With ωB97X-D3(BJ), we obtain for gaseous CoI(CO)3⁺ (doublet, cation of: tricarbonyliodocobalt) (remark: a ground state's spin is unsure) a net atomic charge of cobalt in the Hirshfeld scheme of 0.25 e, a net atomic charge of iodine in the Hirshfeld scheme of 0.08 e, a minimum Hirshfeld charge on a single CO ligand of 0.21 e, a highest net charge on an individual carbonyl ligand from Hirshfeld population analysis of 0.25 e, a Hirshfeld spin population on the Co atom of 1.12 and a Hirshfeld spin population on the I atom of -0.10.
With r2SCAN with HSE06 band edges, we obtain for a B-on-C substitution in 4H-silicon carbide (on the 2a site with 4 Si neighbours at a mean 1.89 Å) (remark: a further charge may be stable; this method missed its lab check) a highest stable charge state of 0.00 e and a lowest thermodynamically stable charge state of -1 e.
With r2SCAN+rVV10, we obtain for SiH4 on hydroxyl-covered rutile SnO2 (110) with μ1-OH and bridging OH densities of 4.7 and 4.7 nm⁻², respectively (coverage 0.78 per nm², intact) a deformation energy of the surface of 0.00 eV, an adsorbate distortion energy of 0.00 eV, an E_int between the deformed adsorbate and surface of -0.25 eV, a nonlocal dispersion contribution to the adsorption energy of -0.16 eV, a zero-point energy change upon adsorption (ΔZPE) of 0.04 eV and a highest harmonic vibrational frequency of the adsorbate of 2244 1/cm.
Calculations on a Si dangling bond (backed by two O and one Ge) near the interface of SiO2 on Ge(001) (1.1 Å into the amorphous SiO2 from interface 2, total charge 0, reaction: Si• + H2O → Si-OH + H) with r2SCAN+rVV10 (remark: one path at one site in one model; the released atom ends up bonded, not free; more than one step, with one saddle converged; not checked against measurements) yield a reverse barrier of 0.87 eV.
Calculations on the S–Bi pair (neutral atoms, isolated) (lowest electronic state found, relative to the separate atoms) with scalar-relativistic PBE0 (remark: not checked against measurements) yield a pair interaction energy at an interatomic distance of 0.3 Å of 7807.7 eV, a pair interaction energy at an interatomic distance of 0.35 Å of 5282.6 eV, a pair interaction energy at an interatomic distance of 0.4 Å of 3684.9 eV, a pair interaction energy at an interatomic distance of 0.45 Å of 2631.4 eV, a pair interaction energy at an interatomic distance of 0.5 Å of 1925.2 eV and a pair interaction energy at an interatomic distance of 0.6 Å of 1103.3 eV.
With RPBE//rev-vdW-DF2, we obtain for SiBr3N(CH3)2/t-MoSi2(112) (Si-terminated) (remark: the same calculation in rev-vdW-DF2 missed its lab check) a ΔE_ads (negative for stable adsorption) of 0.41 eV and an E_f vs. CH4(g), NH3(g), SiH4(g), HBr(g) and H2(g) of 0.33 eV.
Calculations on bond cleavage in isolated HfCl2(NH2)2⁻ giving HfCl2(NH2)⁻ + NH2 with ωB97M-V//ωB97X-D3(BJ) (remark: not checked against measurements) yield a dissociation energy D_0 of 3.89 eV.
With HSE06-D3(BJ)//r2SCAN+rVV10 with a ωB97M-V cluster correction, we obtain for the reaction H* + H* → H2(g) (recombinative desorption) at the two atoms of one dimer (Si-H and Si-H) on H-passivated Si(001)-(2×1) with a single Ge atom in the closest equivalent top-layer position that has no bond to the reaction site (2.36 nm² cell) (remark: not checked against measurements) a reaction energy ΔE_r to the isolated products of 2.30 eV, a ΔE_rxn (adsorbed products, before desorption) of 2.22 eV and a product desorption energy of 0.08 eV.
Calculations on Nb3Be2 in P4/mbm (r2SCAN structure) with r2SCAN + spin-orbit coupling + Boltzmann transport with a constant relaxation time (remark: the same calculation in r2SCAN missed its lab check on Hall coefficients for a constant mean free path) yield a low-field ordinary Hall constant at 295 K for a field applied along the a direction (positive if hole-like) of 1.43 ×10⁻¹⁰ m³/C, an ordinary part of the weak-field Hall coefficient at 295 K for H//c (R_H < 0 if electron-like) of 2.56 ×10⁻¹⁰ m³/C and an orientationally averaged weak-field ordinary Hall coefficient at 295 K of 1.81 ×10⁻¹⁰ m³/C.
Calculations on a S-on-O substitution in monoclinic hafnium oxide (on the O site with 3 Hf neighbours at a mean 2.08 Å, net spin 1 μB at charge +5 and 0 μB at charge +4) with r2SCAN (remark: it has rearranged away from the named sites; one charge is never the lowest (negative U); the same atoms are lower as another defect; an unsure charge correction; one charge would lose its carrier to a band; the host itself traps this carrier about as well; this method missed its lab check) yield a (4+/5+) thermodynamic transition level above the valence band edge of -0.31 eV and a (4+/5+) thermodynamic transition level below the conduction band edge of 4.89 eV.
With optB88-vdW//rev-vdW-DF2, we obtain for *SiHCl2 → *SiHCl + *Cl on t-WSi2(112) (tetragonal phase, Si-terminated) (remark: not checked against measurements) an energy change of the surface reaction, each species adsorbed on its own of -0.35 eV.
Calculations on Ti(C2H5)I3* → TiI3* + C2H5* on Al-terminated Al3Ti(110) with rev-vdW-DF2 (remark: this method puts whole depositions too far uphill) yield an energy change of the surface reaction, each species adsorbed on its own of 0.06 eV.